| compound | space group | system | method | remark | result | lab value |
|---|---|---|---|---|---|---|
| B3AlP4 | P-4m2, no. 115 | - | DFT (PBEsol) | - | G_H 104.9 GPa; modulus of elasticity (Hill average) 251.9 GPa; c11 300.1 GPa; c12 31.34 GPa; c13 77.84 GPa | - |
| H2PbRu2As2O10 | C2/m, no. 12 | - | PET-OMat-S (machine-learned potential) | not the ground state; without LO-TO splitting | highest Γ-point phonon frequency 3140 cm^-1 | - |
| Li4CaCdSi2 | R-3m, no. 166 | - | SevenNet-0 (machine-learned potential) | - | atomic volume 16.8 A^3/atom | - |
| Ga2PBr | R3m | - | rev-vdW-DF2 | - | density ρ 3.909 g/cc; mean nearest-neighbour distance 2.520 Å; cell parameter a 3.904 Å; c 24.17 Å; mean bond length between the Br site and its 3 nearest neighbours 2.745 Å | - |
| V2WMoTe8 | P-6m2, no. 187 | - | rev-vdW-DF2 | - | density ρ 7.697 g/cc; mean nearest-neighbour distance 2.717 Å; cell parameter a 3.558 Å; c 27.59 Å; mean bond length between the Te site and its 3 nearest neighbours 2.717 Å | - |
| GeSi5C5Sn | P3m1 | +0.5% biaxial strain in the (0001) plane | GFN1-xTB (tight binding) | - | N(E) within ~0.4 eV of E_F 0.072 states/eV per atom; energy difference ΔE with respect to the unstrained lattice 0.749 meV/atom; average in-plane stress (tensile positive) 1.842 GPa | - |
| stannic oxide (SnO2) | - | 2D sheet | hybrid DFT (HSE06) | - | valence band maximum below the vacuum level 9.61 eV | - |
| PbSiC2 | P-4m2, no. 115 | - | PET-OMAD-S (machine-learned potential) | without LO-TO splitting | highest Γ-point phonon frequency 678 cm^-1 | - |
| SrPbTi2O6 | Pmm2 | - | DFT (PBE) | without LO-TO splitting | highest Γ-point phonon frequency 742 cm^-1 | - |
| Ti3ZrNb2N6 | P3m1, no. 156 | - | TPSS | - | N(E) within ~0.4 eV of E_F 0.425 states/eV per atom | - |
| beta-gallium(II) sulfide | - | (0001) biaxial strain, ε = +2% | PBE+D3(BJ) | without LO-TO splitting | highest Γ-point phonon frequency 355 cm^-1 | unstrained GaS (β, P63/mmc): highest zone-centre phonon 360.7 cm⁻¹ (298 K, A1g mode, Raman) |
| GeSi3 | Fmm2 | - | DFT (r2SCAN) | doubtful: it includes the strain energy of another functional's geometry | E_f 0.12 eV per atom | - |